one adsorbed Au atom on a (100)-oriented Cu substrate compressed by 1.5% along both in-plane directions
functional: transition-state theory on r²SCAN+rVV10
remark: not checked against measurements; the prefactor is assumed, and may be tenfold off
rate constant k<sub>ex</sub>(25 °C) per path for exchange with a surface atom: 1.5e-06 s⁻¹
rate constant k<sub>ex</sub>(100 °C) per path for exchange with a surface atom: 0.0066 s⁻¹
rate constant k<sub>ex</sub>(250 °C) per path for exchange with a surface atom: 93 s⁻¹
rate constant k<sub>ex</sub>(400 °C) per path for exchange with a surface atom: 19000 s⁻¹